DFT results

At the PBE level, TaV2Fe9 (space group P4/mmm) shows a maximum local spin moment of 2.450 μB.
At the PBEsol level, tetragonal strontium calcium titanium oxide (SrCaTi2O6) (space group P4mm) (+1.2% (001) biaxial strain) (remark: doubtful) shows a min. Sr–1NN distance of 2.666 Å and a distance from Sr to its farthest first-shell neighbor of 2.890 Å.